Calculated properties

1. tetragonal CaCo₂Si₂N (I4/mmm), B_N center, on 1 of 5 sublattice sites: LDA (remark: doubtful: it includes the strain energy of another functional's geometry) substitution energy 3.9 eV
2. RuCoGaGe (F-43m), Si substituting for Ga, 1 in 8: AM05 (remark: doubtful: it includes the strain energy of another functional's geometry) substitution energy -0.3 eV